{"formula": "reaction 3 WO2Cl2(g) + 2 CH3CH2I(g) → W(s) + 2 WOCl3(g) + 4 CO(g) + 4 H2(g) + 2 HI(g)", "xc": "ωB97M(2) with measured sublimation enthalpies", "remark": "the same calculation in ωB97M-V missed its lab check", "reaction enthalpy at 298 K [eV]": 8.21}
{"formula": "reaction Sc(N(CH3)2)3(g) + SiH4(g) → ScSi(s) + 3 CH3NCH2(g) + 7/2 H2(g)", "xc": "ωB97M(2) with measured sublimation enthalpies and rev-vdW-DF2's formation energy of the solid", "remark": "the same calculation in ωB97M-V missed its lab check", "reaction enthalpy at 298 K [eV]": 2.11}